Simulation summary

Crystal	Symmetry	Case	Method	Lowest phonon frequency at 10.5% shear strain (small-supercell wavevectors, translational modes excluded, negative if imaginary) [THz]
nickel monosilicide	Pnma, no. 62	MnP-type cell with c > a > b, [001] shear loading on (010), otherwise stress-free	DFT (r2SCAN)	3.82